r2SCAN+rVV10//rev-vdW-DF2 run on reaction TiCp2* → Ti(cyclo[CCHCHCHCH])(Cp)* + H* on Si-terminated C54-TiSi2(111) (remark: this method puts whole depositions too far uphill) finished: Δ_rE for separately adsorbed species = -0.50 eV